Computed values

At the DFT-LDA level, TaGaAl2 (I4/mmm) shows a V/N of 15.1 Å³ per atom.

According to hybrid DFT (HSE06), ZrPdNiGe (F-43m) (remark: without LO-TO splitting) has a highest-frequency Γ mode without LO–TO splitting of 191 cm-1.

According to DFT (PBEsol), LiAuCl2 (I-42d) (on the lattice of LiAgCl2) has a lowest zone-center optical phonon frequency (negative if imaginary) of -64.92 cm-1.

At the DFT (PBEsol) level, YRu2GeAs (I4mm) shows a single-crystal elastic constant C33 of 248.6 GPa, a single-crystal elastic constant C44 of 66.78 GPa, a ν_H of 0.288, an aggregate compressional wave velocity V_P of 5.523 km/s, a transverse sound velocity v_t of the polycrystalline aggregate of 3.012 km/s and a θ_D^el of 387.6 K.

According to DFT-LDA, VPtAl2 (P4/mmm) has an electronic DOS in a window of about ±0.2 eV centered on the Fermi energy of 0.662 states/eV per atom and a mean Fermi velocity ⟨v_F⟩ of 3.362 10⁵ m/s.

At the DFT-LDA level, CoNiZnGa (I-4m2) (remark: doubtful: it includes the strain energy of another functional's geometry) shows an enthalpy of formation of -0.32 eV per atom.

According to HSEsol, HfNi4Ga (Cmmm) has an electronic DOS in a window of about ±0.2 eV centered on the Fermi energy of 0.466 states/eV per atom.

According to hybrid DFT (HSE06), triiron aluminide (Fe3Al) (Fm-3m) (+1.2% biaxial strain in the (111) plane) (remark: without LO-TO splitting) has a highest-frequency Γ mode without LO–TO splitting of 347 cm-1.

According to MACE-MPA-0 (machine-learned potential), W2TiCuAl8 (P312) has a single-crystal elastic constant C44 of 72.32 GPa, a ν_H of 0.309, an aggregate compressional wave velocity V_P of 5.893 km/s, a transverse sound velocity v_t of the polycrystalline aggregate of 3.096 km/s and a θ_D^el of 417.3 K.

According to DFT (PBEsol), NaSrTlCl6 (P312) (remark: without LO-TO splitting) has a highest-frequency Γ mode without LO–TO splitting of 234 cm-1.

According to DFT (PBEsol), Ti6WMoC4 (R3m) has an electronic DOS in a window of about ±0.4 eV centered on the Fermi energy of 0.758 states/eV per atom.

According to DFT (r2SCAN), SnHfSi2O8 (Cmmm) (remark: without LO-TO splitting) has a highest-frequency Γ mode without LO–TO splitting of 876 cm-1.

According to HSE12s, La2Zn2GeSn (Amm2) has a calculated energy gap of 0.00 eV.

According to hybrid DFT (HSE06), Mg2ScPd3 (P4/mmm) (+3% uniaxial strain along [110]) has a calculated energy gap of 0.00 eV.

According to hybrid DFT (HSE06), ordered Sn0.4Si0.6 (R-3m) has a calculated energy gap of 0.41 eV.

According to DFT (r2SCAN), In3Al2P2As3 (R3m) has a V/N of 25.1 Å³ per atom.

At the hybrid DFT (HSE06) level, Rb2AuH5 (I4mm) shows an enthalpy of formation of -0.16 eV per atom.

At the SevenNet-l3i5 (machine-learned potential) level, Ga5In2As4Sb3 (R3m) shows a G_H of 20.13 GPa, an E_Hill of 52.22 GPa, a single-crystal elastic constant C11 of 69.84 GPa, a single-crystal elastic constant C12 of 28.20 GPa, a single-crystal elastic constant C13 of 27.66 GPa and a single-crystal elastic constant C33 of 80.48 GPa.

At the DFT (PBEsol) level, BaScGeF (P4/nmm) (+2% biaxial strain in the (110) plane) (remark: doubtful) shows a total (electronic + ionic) dielectric constant of 21.6.

At the DFT (r2SCAN) level, lanthanum fluoride selenide (LaSeF) (R-3m) (remark: without LO-TO splitting) shows a highest-frequency Γ mode without LO–TO splitting of 372 cm-1.

At the r2SCAN+rVV10 level, Hf2SnPtSe8 (P2/m) (-1.2% uniaxial strain along [100]) shows an electronic DOS in a window of about ±0.4 eV centered on the Fermi energy of 0.221 states/eV per atom, a strain energy of 0.813 meV/atom and a uniaxial stress (tension positive) of -0.904 GPa.

According to hybrid DFT (HSE06), Co2CuAl3 (Cmmm) has a V/N of 11.7 Å³ per atom.

At the DFT (PBEsol) level, MnFe5P (P4/mmm) (remark: doubtful) shows an enthalpy of formation of -0.18 eV per atom.

At the DFT-LDA level, Ti3In (I4/mmm) (+2% uniaxial strain along [001], other dimensions held) shows an electronic DOS in a window of about ±0.2 eV centered on the Fermi energy of 0.958 states/eV per atom, a mean Fermi velocity ⟨v_F⟩ of 2.484 10⁵ m/s, a strain energy of 2.508 meV/atom and a uniaxial stress (tension positive) of 3.623 GPa.